The etch step *MoOCl2 + *Cl → MoOCl3(g) (the Mo is an adatom, and takes Cl from the terrace) on Mo(110) with its terrace covered by 5.4 Cl per nm² (simulation cell with a 1.12 nm² cross-section parallel to the surface) was studied in transition-state theory on r2SCAN+rVV10 (remark: not checked against measurements; a structure isn't fully relaxed; the products lie above the transition state; the saddle may be that of another motion), where its log10(k/s⁻¹) from an intermediate at 25 °C equals 6.1, its log10(k/s⁻¹) from an intermediate at 250 °C equals 8.9 and its log10(k/s⁻¹) from an intermediate at 600 °C equals 10.4. Within r2SCAN+rVV10, one CO molecule in SiO2 glass with six Si atoms per OH group (represented by Si36O75H6) (lowest-energy interstitial site of one cell, centre 3 Å from the nearest pristine host atom, shortest nonbonded contact O···O 3.06 Å) (remark: not checked against measurements; the glass is a bond-switching model) is found to have a ΔE_sol (free gas → dissolved state, negative if exothermic) of -0.29 eV and a solution-energy zero-point correction ΔE_ZPE of 0.03 eV. Within LDA, the polar Pca2₁ phase of HfO2 with 3.12 cat.% Sr and compensating vacancies on 1.56% of O sites (ε_biax = +3%, (111) film, one Hf31SrO63 SQS, monodomain, axes: 1 long, 3 along P (P = 0 in fluorite)) (remark: not checked against measurements) is found to have a C44 of 71 GPa, a C55 of 53 GPa and a C66 of 89 GPa. Within a collision-limit estimate on r2SCAN-D4//PBE0-D3(BJ), the gas-phase reaction [RhCl(CO)2]2 → 2 RhCl(CO)2 (remark: not checked against measurements) is found to have a log10 of an upper bound on the high-pressure rate constant in s⁻¹ at 200 °C of -5.0, a log10 of an upper bound on the high-pressure rate constant in s⁻¹ at 300 °C of -0.6 and a log10 of an upper bound on the high-pressure rate constant in s⁻¹ at 400 °C of 2.5. a tungsten film strained to the in-plane lattice constant of monolayer WS2 (3-ML overlayer) was studied in r2SCAN+rVV10, where its vacuum level relative to the Fermi level equals 4.40 eV, its d_min between first-ML atoms and substrate S equals 2.40 angstrom, its Bader partial charge per atom in the first layer equals 0.45 e, its absolute value of the Hirshfeld-projected spin moment per atom, top layer equals 0.00 Bohr magnetons and its d-band centre of the outermost atomic layer, referenced to the Fermi energy equals 0.34 eV. vacant O site in amorphous In–Ga–Zn oxide (In:Ga:Zn = 3:1:1) (mean across sites) was studied in HSE06 (remark: a learned potential made the glass; probably too shallow; leaves out levels buried in the valence band, so may be too shallow; some of its traps are shallow in r2SCAN, and may ionise in a larger cell), where its ε_def − E_CBM (occupied Kohn-Sham level), q = 0 equals -0.99 eV. Within RPBE//rev-vdW-DF2, the decomposition of surface-bound CH2CCH2 to surface-bound CH2CCH and hydrogen adatom on Ru(10-11) is found to have an ETS − EIS, with the adsorbed reactant as initial state of 0.15 eV and an apparent activation barrier, referenced to the gas-phase reactant of -1.54 eV. Within rev-vdW-DF2, SiH2I2 on clean Rh(111) (coverage 1.01 per nm², reacted: split into SiH (on Rh), H (on Rh) and 2 × I (on Rh), 1 Si-H and 2 I-Si bonds opened) (remark: the same calculation in r2SCAN+rVV10 missed its lab check) is found to have a reactive adsorption energy relative to the gas-phase molecule (negative = exothermic) of -5.48 eV. The reaction [C4H7O]* + Ru(dmbd)(CO)3 → [C4H7O]Ru(dmbd)(CO)2* + CO (Ru(dmbd)(CO)3 = tricarbonyl(2,3-dimethylbutadiene)ruthenium) at a full inhibitor layer of butanal (bound by butanal → C4H7O* + ½ H2; 5.6 per nm²) on clean TiN(100) (cell footprint 1.78 nm²) was studied in r2SCAN+rVV10 (remark: not checked against measurements; a spectator ligand has slipped on or left its metal), where its saddle-point energy relative to the isolated reactants equals 2.44 eV, its energy barrier with respect to the adsorbed state equals 3.05 eV, its reaction energy before product desorption, relative to the separated reactants equals 2.45 eV and its ΔEr for non-interacting reactants going to non-interacting products equals 2.46 eV. A Zn atom (bonded to 4 O; to 5 O without the defect; 3.96 Å from the defect) at interstitial H (charge -1; as a hydroxyl; nearest metals Ga at 2.3 Å, In at 2.6 Å, In at 2.7 Å, Ga at 2.7 Å and In at 2.9 Å) in a-In–Ga–Zn–O with cation ratio In:Ga:Zn = 2:2:1 was studied in LAK on r2SCAN geometries (remark: such values missed their lab check; a learned potential made the glass; the structure isn't a minimum in HSE06; metals trap two of the electrons, and in HSE06 such forms are almost never as stable as charge +1), where its ⁶⁷Zn NMR quadrupolar coupling parameter C_Q equals 23.6 MHz. Within HSE06, Pb on Si's site in alpha-quartz SiO2 in P3221 (charge +1, spin 1/2, about C1 symmetry, nucleus: O with 2 Si at 1.59 to 1.64 Å, 2.54 Å from the atom with the most spin) (remark: HSE06, which gave the structure, may spread the hole too far) is found to have a p contribution to the site's PAW-sphere spin magnetisation of 0.059 electrons. Within r2SCAN+rVV10, the etch step (*Si)2SiBr2 → the surface without it + SiBr2(g) (SiBr2 leaving; once the site has reacted with 1 HBr) on Br-terminated Si(111) with one Br per top-layer Si atom (simulation cell with a 1.15 nm² cross-section parallel to the surface) (remark: this method missed its lab check on barriers; includes the strain of a crowded layer; other bonds change too) is found to have an Ea of 0.92 eV, a transition-state energy relative to the adsorbed products of 0.55 eV and an overall barrier including desorption (largest rise from any state to a later one) of 0.92 eV. SiCl2N(CH3)2* decomposition to SiClN(CH3)2* + Cl* on the Si termination of C49-TiSi2(021) in the a < c < b cell setting was studied in harmonic transition-state theory on rev-vdW-DF2 (remark: this method missed its lab check on barriers; the barrier may be too low, as DFT didn't follow the whole path), where its lg(k_fwd/s⁻¹) at 200 °C equals 11.4, its lg(k_fwd/s⁻¹) at 300 °C equals 11.5, its lg(k_fwd/s⁻¹) at 400 °C equals 11.6 and its log10 of the reverse reaction rate per site in s⁻¹ at unit coverages and 300 °C equals 6.0. Al at the coincidence interface of Cu(111) with Mo(110) (one solute atom per 1.11 nm², matched at 10:8 surface cells, rotated by 5.3°, Mo strained by 0.3% and -1.7%) was studied in PBEsol (remark: not checked against measurements; an idealized interface, with no sites tried inside the Mo), where its segregation energy at the preferred site with respect to the substitutional position in bulk Cu (negative = exothermic) equals -0.17 eV. an isolated pair of neutral In and Te atoms (lowest electronic state found, relative to the separate atoms) was studied in scalar-relativistic ωB97M-V (remark: not checked against measurements), where its interaction energy at a separation of 1.4 Å equals 50.98 eV, its interaction energy at a separation of 1.5 Å equals 33.32 eV, its interaction energy at a separation of 1.6 Å equals 21.51 eV, its interaction energy at a separation of 1.8 Å equals 7.981 eV, its interaction energy at a separation of 2 Å equals 1.652 eV and its interaction energy at a separation of 2.2 Å equals -1.152 eV. Al_Zn–N_O in wurtzite ZnO (charge 0, Cs symmetry, local vibrational mode: the 3rd highest of 9) was studied in HSE06 at r2SCAN's lattice (remark: its lab check passed, but had no case like this), where its wave number within the harmonic approximation equals 653 1/cm. The reaction Sc (adatom) + Al (top layer) → Sc (top layer) + Al (adatom) (an adatom's exchange into the top layer) on clean AlN (10-10) (cell cross-section 1.23 nm² parallel to the surface) was studied in rev-vdW-DF2//r2SCAN+rVV10 (remark: not checked against measurements), where its Ea equals 1.56 eV and its energy barrier of the reverse step equals 1.90 eV. the reaction SiF3N(CH3)2* → SiF2N(CH3)2* + F* on Si-terminated tetragonal WSi2(112) was studied in RPBE//rev-vdW-DF2 (remark: not checked against measurements), where its energy change of the surface reaction, each species adsorbed on its own equals -1.06 eV. cleavage of bromine from surface-bound SiBrN(CH3)2, with SiN(CH3)2 and Br both staying adsorbed, on tetragonal MoSi2(112) terminated by silicon was studied in harmonic transition-state theory on rev-vdW-DF2 (remark: this method missed its lab check on barriers), where its lg(k_fwd/s⁻¹) at 200 °C equals 9.7, its lg(k_fwd/s⁻¹) at 300 °C equals 10.2, its lg(k_fwd/s⁻¹) at 400 °C equals 10.5 and its log10 of the reverse reaction rate per site in s⁻¹ at unit coverages and 300 °C equals 8.6. a Ru adatom on Cu(110) was studied in r2SCAN+rVV10 (remark: this method missed its lab check on metal adatoms; one such structure, met by chance), where its E_ads relative to the isolated atom, incorporated or surface-restructured configuration equals -4.633 eV. (111)-oriented polar orthorhombic Hf0.5Zr0.5O2 (space group Pca2_1) between short-circuited (0001)-oriented ruthenium electrodes (6 cation layers, ordered alloy, hcp Ru strained to match the film, abrupt interfaces, single domain, P referenced to cubic fluorite, 1/2 extra H per outermost cation at the top interface, P pointing toward that interface) was studied in r2SCAN+rVV10 (remark: not checked against measurements; includes any change in the interface's reconstruction), where its energy change from the stoichiometric interface (relative to H2 at 0 K, uncorrected) equals -0.61 eV per H added. Er-substituted wurtzite AlN (41.7% cation-site substitution) (σ = 0, single SQS configuration, Al28Er20N48) was studied in HSE06 (remark: the same calculation in r2SCAN+rVV10 missed its lab check), where its electromechanical coupling coefficient k_t² equals 17.6 %. Within PBE0-D3(BJ)//ωB97X-D3(BJ), the gas-phase dissociative electron attachment e⁻ + SiH3CH2SiH2Me → SiH3CHSiH2CH3 + H⁻ (parent molecule: 1,3-disilabutane) (remark: not checked against measurements) is found to have a thermodynamic threshold energy at 0 K of 3.47 eV. tBuOH adsorbed on fluorinated α-Al2O3(0001), with 15.3 bridging F per nm² (adsorbed without dissociation, 0.73/nm²) was studied in rev-vdW-DF2//r2SCAN+rVV10 (remark: not checked against measurements), where its adsorption energy (negative if bound) equals -0.29 eV.